CoNa₂O₄Sr (I4̄) was studied in r2SCAN+U, where its E_f equals -1.80 eV per atom.
Within r2SCAN+rVV10, Cs₅I₂Sb₂ (Cmce) is found to have a number of electrons in occupied 5p states per Cs atom of 6.0, a barycentre of the filled part of the Cs 5p band referenced to the Fermi energy of -9.84 eV, a number of electrons in occupied 5s states per Sb atom of 1.8, a barycentre of the filled part of the Sb 5s band referenced to the Fermi energy of -8.26 eV, a number of electrons in occupied 5p states per Sb atom of 4.1 and a barycentre of the filled part of the Sb 5p band referenced to the Fermi energy of -1.34 eV.